Calculated properties

Formula & Space group & Case & Method & Remark & Result \\
\hline
amorphous In-Zn mixed oxide with a molar In-to-Zn ratio of 1:1 & - & In atom (bonded to 5 O; 3.19 Å from the defect) at an O vacancy (charge 0; the missing O was bonded to 2 In and 1 Zn; nearest metals Zn at 1.7 Å, In at 1.7 Å, In at 2.1 Å, In at 3.2 Å and In at 3.4 Å) & LAK on r2SCAN geometries & such values missed their lab check, which had only other elements; a learned potential made the glass & ¹¹⁵In quadrupolar coupling constant C_Q 267 MHz \\
gaseous SnH2(NCMe) & - & name: (acetonitrile)dihydridotin & binary-encounter-Bethe (BEB) theory on Hartree-Fock orbitals with an ωB97M-V threshold & not checked against measurements & k_iz (Maxwellian, T_e = 2 eV) 1.3e-15 m³/s; k_iz (Maxwellian, T_e = 3 eV) 6.5e-15 m³/s; k_iz (Maxwellian, T_e = 5 eV) 2.8e-14 m³/s; k_iz (Maxwellian, T_e = 10 eV) 1.1e-13 m³/s \\
Al2O3/SiO2 on Si(001) & - & O atom (bonded to 2 Si at 1.61 to 1.64 Å with an angle of 128°; 1.7 Å into the amorphous SiO2 from the Si/SiO2 interface at the channel's lower face) in a stack & r2SCAN ΔSCF on HSE06 geometries & atoms' shifts narrowly missed their lab check; one small model of the interface & ΔBE(O 1s) vs. the interior mean of the a-SiO₂ on the channel's top surface -0.46 eV \\
Mo(110) with a terrace Br coverage of 3.6 nm⁻² & - & etch step *MoBr2 + *Br → MoBr3(g) (the Mo is an adatom, and takes Br from the terrace), cell area 1.12 nm² & r2SCAN+rVV10 & not checked against measurements; a higher saddle may lie on the way; a lower path may exist; other bonds change too & energy barrier 0.82 eV; barrier for the reverse step, starting from the adsorbed products 0.41 eV \\
bare W(110) surface & - & reaction HfCp(OMe)3 → Hf(OMe)3* + C5H5* (HfCp(OMe)3 = (cyclopentadienyl)trimethoxohafnium), supercell area of 1.13 nm² & rev-vdW-DF2//r2SCAN+rVV10 & r2SCAN+rVV10 missed its lab check on barriers & activation barrier from the adsorbed state 1.28 eV; transition-state energy relative to the separated reactants -2.02 eV \\
β-Si3N4(0001) with 6.0 OH and 6.0 NH per nm² & - & reaction O-H* + Hf(OiPr)4 → O-Hf(OiPr)3* + iPrOH (Hf(OiPr)4 = tetraisopropoxohafnium), 1.50 nm² cell, gas at 10 Pa & transition-state theory on ωB97M-V//r2SCAN+rVV10 & r2SCAN+rVV10 missed its lab check on sticking probabilities; the slab has a lower form & log₁₀ of the net reaction rate per surface site (s⁻¹) at 150 °C, side reactions ignored 4.1; log₁₀ of the net reaction rate per surface site (s⁻¹) at 250 °C, side reactions ignored 4.1; log₁₀ of the net reaction rate per surface site (s⁻¹) at 350 °C, side reactions ignored 4.0; log₁₀ of the net reaction rate per surface site (s⁻¹) at 450 °C, side reactions ignored 3.9 \\
α-cristobalite SiO2(101) with 4.9 single silanols per nm² & - & F atom (bonded to W; accepting an H bond from O; one of 4 alike) of intact adsorbed WOF4, coverage 0.61 per nm² & r2SCAN+rVV10 & - & interatomic distance between bonded F and W atoms 1.88 Å; d(H···A) of the H-bond accepted from O 2.01 Å; perpendicular height above the outermost heavy atom of the adsorbate-free substrate 1.2 Å \\
HfO₂ + 3.12 at.% Co (cation basis), orthorhombic Pbca, antipolar, with 1.56% of O sites empty to balance the dopant charge & - & 0 GPa, Hf₃₁CoO₆₃ quasirandom supercell, single configuration & r2SCAN+rVV10 & - & effective coordination number of cobalt 5.9; average bond length l_av of Co 2.137 Å; effective coordination number of hafnium 6.8; average bond length l_av of Hf 2.130 Å; effective coordination number of oxygen 3.5; average bond length l_av of O 2.128 Å \\
fluorinated silica glass (SiOF) at 7 at.% F (simulated as Si₃₆F₈O₆₈) & - & reaction Si-F + HCl → Si-Cl + HF of one molecule with one Si-F bond, at one 1.58 Å bond picked as typical, with the attacked Si bonded to F at 1.58, O at 1.60, O at 1.60 and O at 1.62 Å, and the leaving F to 1 Si, in the product & r2SCAN+rVV10 & the glass is a bond-switching model & Si–Cl_mol distance at the attacked Si 2.02 Å \\
Si₀.₅Ge₀.₅(100)-(2×1), with one Cl on each dimer atom & - & etch step (*Si)2GeCl2 → the surface without it + GeCl2(g) (GeCl2 leaving; once the site has reacted with 1 Cl2), one Ge at the site coordinated before the step to Cl at 2.14 and 2.24 Å and Si at 2.37 and 2.46 Å, 1.22 nm² simulation cell & RPBE//r2SCAN+rVV10 & r2SCAN+rVV10 missed its lab check on barriers; a lower path may exist; includes the strain of a crowded layer; one random arrangement of the alloy & energy barrier 0.94 eV; barrier for the reverse step, starting from the adsorbed products 1.55 eV \\
otherwise H-passivated Si(110) surface & - & reaction I* + H* → HI(g) (recombinative desorption) at two top atoms that surface each other across a trough (Si-I and Si-H), surface supercell of 1.25 nm² & RPBE//r2SCAN+rVV10 & not checked against measurements & energy of reaction to the separated products 2.57 eV \\
amorphous indium gallium zinc oxide with an atomic ratio of In:Ga:Zn = 1:3:2 & - & O atom (bonded to 2 Ga and 1 Zn at 1.83 to 1.96 Å) (the lower in coupling of 2 such), quenched structure 7, no defects & HSE06 on r2SCAN geometries & such values missed their lab check; a learned potential made the glass & ¹⁷O NMR quadrupolar coupling parameter C_Q 4.65 MHz \\
alpha-Al₂O₃ & R3̄c & argon interstitial (Arᵢ) & DD-RSH-CAM & the carriers may be the host's own; a lower state may be missing; the guest may have taken a host atom's site; the host's gap may be too wide; this method missed its lab check & charge-state transition level (+3/+2) referenced to the VBM 2.68 eV; charge-state transition level (+3/+2) under the CBM 7.30 eV; charge-state transition level (+2/0) referenced to the VBM 4.02 eV; charge-state transition level (+2/0) under the CBM 5.96 eV \\
bare C54-TiSi2(001) & - & F atom (bonded to Ti of the surface; one of 3 alike) of reacted ClF3 (split into Cl (on Ti) and 3 × F (on Ti)), coverage 0.64 per nm² & PBEsol ΔSCF on r2SCAN+rVV10 geometries & not checked against measurements; the thin slab distorts; the surface is metastable, as it has a lower form; other products may be lower & F 1s binding energy shift relative to the average over inequivalent F atoms bonded to Cl in gas-phase ClF₃, with the adsorbate-free surface's work function added -5.57 eV \\
2H-phase MoTe₂ (P63/mmc) with 12.5% substitution of Nb for Mo (dopant density 1.6×10²¹ cm⁻³) & - & bulk layered host at its undoped r2SCAN+rVV10 lattice constants, regularly spaced neutral dopants, without spin-orbit effects & r2SCAN on r2SCAN+rVV10 geometries & not checked against measurements & number of valence-band holes per acceptor 1 \\
a free-standing (100) film of 6 cation layers cut from brookite (Pbca) TiO2 & - & indexed on a 9.2 × 5.4 × 5.1 Å cell, with 1 HCl taken up on each face per 28 Å² cell & r2SCAN+rVV10 & not checked against measurements & avg. M–OH bond length (surface OH, bound to 2 cations) 1.95 Å; mean QTAIM charge of surface OH with 2 nearest-neighbour cations -0.59 e \\
surface step SiClF₂(ads) → SiClF(ads) + F(ads) on CsCl-structured RuSi(110) with mixed Ru/Si termination & - & - & rev-vdW-DF2 & not checked against measurements & reaction energy relative to isolated adsorbed species, without coadsorbate interactions 0.79 eV \\
CoSi & P2₁3 & silicon self-interstitial (Siᵢ), most favourable hollow-site position identified, excluding dumbbell configurations & r2SCAN + dilute-defect thermodynamics with r2SCAN vibrations & not checked against measurements; the vibrations' electronic state is unsure & log₁₀ of the thermal-equilibrium defect concentration per lattice site at 400 °C at exact stoichiometry -48.0; lg c_d at thermal equilibrium, 400 °C, +0.2 at.% Co off stoichiometry, c_d per lattice site -50.7; lg c_d at thermal equilibrium, 400 °C, +0.2 at.% Si off stoichiometry, c_d per lattice site -42.8 \\
Al at the Ir(111)/3C-SiC(111) coincidence interface with Si-terminated SiC & - & one solute atom per 0.77 nm², with SiC strained 1.9% and 1.9% to fit a 4:3 surface-cell match at 30° rotation & DFT-r2SCAN & not checked against measurements; an idealized interface, with no sites tried inside the SiC; the conductor would break within itself first & free-surface segregation energy in iridium, solute on the Ir fracture surface, referenced to a bulk substitutional site (negative if bound) -0.41 eV \\
reduced-density amorphous InGaZnO₄ (ρ = 4.75 g cm⁻³) & - & In atom (bonded to 5 O; 3.08 Å from the defect) at interstitial H (charge +1; as a hydroxyl; nearest metals Ga at 2.2 Å, Zn at 2.3 Å, Zn at 2.4 Å, In at 3.1 Å and Ga at 3.1 Å) & DFT-r2SCAN & such values missed their lab check, which had only other elements; a learned potential made the glass; includes a lasting rearrangement of the glass & ¹¹⁵In quadrupolar coupling constant C_Q -209 MHz; asymmetry parameter η of the electric field gradient tensor 0.85 \\
gaseous Ir(SiH3)(CO) & - & name: carbonyl(silyl)iridium & ωB97M-V//ωB97X-D3(BJ) & - & energy change of the cation on relaxation from the neutral geometry (with rearrangement) -0.77 eV; ΔE_relax (anion, neutral geometry → anion geometry) -0.79 eV \\
reaction CH₃C(C)CHC(CH)CH₃* + O* → CH₃C(C)CHC(C)CH₃* + OH* on the Ru(0001) surface & - & - & rev-vdW-DF2 & not checked against measurements & reaction energy relative to isolated adsorbed species, without coadsorbate interactions 0.33 eV \\
the gas-phase dissociative electron attachment e⁻ + MoO(OMe) → MoO + OCH3⁻ & - & - & r2SCAN-D4//ωB97X-D3(BJ) & not checked against measurements & 0 K thermochemical threshold energy 2.97 eV \\
organosilicate glass (SiCOH) with 25% of the bridging O atoms replaced by CH₂ (Si₃₂C₁₆O₄₈H₃₂ supercell) & - & reaction Si-O + H2 → Si-H + H-O of one molecule with one Si-O bond, attack on Si bonded to 4 O, cleaving one 1.62 Å bond to O that bridges 2 Si at 162°, site chosen for low product energy & r2SCAN on r2SCAN+rVV10 geometries & barely checked against measurements; the glass is a bond-switching model; probably about 0.2 eV too low, to judge by coupled cluster on molecules & E(TS) − E(free molecule) − E(empty glass) 2.46 eV; transition-state energy above the molecule's lowest state beside the bond 2.46 eV \\
gaseous ZnMe(OSiMe3) & - & name: methyl(trimethylsiloxo)zinc & binary-encounter-Bethe (BEB) theory on Hartree-Fock orbitals with an ωB97M-V threshold & not checked against measurements & maximum total ionisation cross section by electron impact 19.1 Å²; energy of the electron-impact ionisation cross-section maximum 76 eV \\
bare Rh(111) & - & N atom (bonded to 2 H and N, and to Rh of the surface; one of 2 alike) of intact adsorbed N2H4, coverage 1.01 per nm² & r2SCAN ΔSCF on r2SCAN+rVV10 geometries & - & BE(N 1s) relative to the Fermi edge with single-line experimental calibration 401.16 eV \\
O-deficient monoclinic Hf₀.₂₅Zr₀.₇₅O₂ (P21/c) with 1.56% of O sites vacant and uncompensated & - & 0 GPa, Zr₂₄Hf₈O₆₃ quasirandom supercell, single configuration & r2SCAN+rVV10 & not checked against measurements & mean static k value at fixed strain 19.2; average ion-clamped dielectric constant ε_∞ 5.00; lowest eigenvalue of the clamped static dielectric tensor 15.5; middle principal static relative permittivity at fixed strain 20.1; largest principal low-frequency dielectric constant, clamped (fixed strain) 21.9 \\
interstitially incorporated Ru in amorphous Al₂SiO₅ & - & q = -1, average of the lowest-energy sites of the cells & DFT-r2SCAN & a learned potential made the glass & Bader charge of Ru -0.46 e; total magnetization 1 μ_B \\
amorphous indium gallium zinc oxide with an atomic ratio of In:Ga:Zn = 1:1:2 & - & In atom (bonded to 4 O; 3.83 Å from the defect) at interstitial H (charge -1; as a hydroxyl; nearest metals Zn at 2.3 Å, Zn at 2.4 Å, In at 2.5 Å, Zn at 2.8 Å and Zn at 3.1 Å) & LAK on r2SCAN geometries & such values missed their lab check, which had only other elements; a learned potential made the glass; metals trap two of the electrons, and in HSE06 such forms are almost never as stable as charge +1; the sign means little, as η is near 1 & ¹¹⁵In quadrupolar coupling constant C_Q -316 MHz \\
the gas-phase reaction Si(SiMe3)(NMe2)3 → Si(NMe2)3 + SiMe3 & - & - & ωB97M(2)//PBE0-D3(BJ) & - & bond dissociation energy at 298 K (as an enthalpy) 331.1 kJ mol⁻¹ \\
trivalent Si (one dangling bond, neighbors Ge, O and Si) near the interface between SiO₂ and (001)-oriented Si₀.₅Ge₀.₅ epitaxially strained to Si & - & 0.7 angstroms inside the Si₀.₅Ge₀.₅ from interface 2 & DFT-HSE06 & one site in one model & total spin moment in charge state 0 1 μ_B; minimum bond length at the Si atom (Si–O bond), charge state 0 1.634 Å; atomic charge of Si in the intrinsic atomic orbital basis, charge state 0 0.57 e; largest Hirshfeld-projected spin on any one atom, an Si atom, charge state 0 0.53 μ_B \\
reaction In(CH₃)₃(g) + SiH₂Cl₂(g) → In(SiHCl₂)(CH₃)₂(g) + CH₄(g) & - & - & transition-state theory with Eckart tunneling on PBE0-D3(BJ)//ωB97X-D3(BJ) & not checked against measurements & log₁₀[k_∞(100 °C)/(cm³ molec⁻¹ s⁻¹)] -31.0; log₁₀[k_∞(200 °C)/(cm³ molec⁻¹ s⁻¹)] -27.7; log₁₀[k_∞(300 °C)/(cm³ molec⁻¹ s⁻¹)] -25.5; log₁₀[k_∞(400 °C)/(cm³ molec⁻¹ s⁻¹)] -23.9 \\